Simulation summary

[WC] Co2IrPd2Si5 (P4mm): density of states within about 0.2 eV of the Fermi level = 0.565 states/eV per atom